| crystal | space group | case | method | remark | result |
|---|---|---|---|---|---|
| Au1 Ca2 P3 Zn2 | P6₃/mmc, #194 | - | r²SCAN | - | density ρ 5.22 g cm⁻³; formation energy with respect to competing phases 23 meV atom⁻¹; cohesive energy of the solid 3.47 eV atom⁻¹; density of states at the Fermi energy 0.06 per eV per atom |
| orthorhombic ditungsten carbide | - | (1 2 1) surface plane | r²SCAN | - | specific surface energy 2.9 J/m² |
| C4 Ta1 Zr3 | R3̄m, #166 | - | r²SCAN | - | atomic volume 13 Å³/atom |
| rock-salt neodymium monoselenide | - | - | r²SCAN+rVV10 | 4f moments left out | net spin moment 0.0 μ_B/atom |